Computed values

compound; case; theory; remark; result
cubic Y2O3; O self-interstitial next to the O self-interstitial (O_i–O_i), net charge -2 e; DFT-r2SCAN; -; "Bader charge of O (one atom 3.0 Å from the defect's centre) -1.45 e; Bader charge of Y (one atom 3.4 Å from the defect's centre) 2.20 e; Bader charge of Y (one atom 3.5 Å from the defect's centre) 2.21 e; Bader charge of Y (one atom 3.7 Å from the defect's centre) 2.19 e; Bader charge of Y (one atom 3.8 Å from the defect's centre) 2.21 e; Bader charge of Y (one atom 4.1 Å from the defect's centre) 2.21 e"
surface reaction cyclo[C(CH2CH3)CH2CH2CH2CH2CH](ads) → cyclo[C(CH2CH3)CH2CH2CH2CHCH](ads) + H(ads) on Mo(111); -; harmonic transition-state theory on optB88-vdW//rev-vdW-DF2; the same calculation in rev-vdW-DF2 missed its lab check on barriers; "log10 of the forward rate constant in s⁻¹ (200 °C) 11.8; log10 of the forward rate constant in s⁻¹ (300 °C) 12.0; log10 of the forward rate constant in s⁻¹ (400 °C) 12.1; log10 of the backward rate constant in s⁻¹ (300 °C, per site at unit coverages) 6.5; log10 of the reaction probability per collision from the gas (300 °C) 0.0"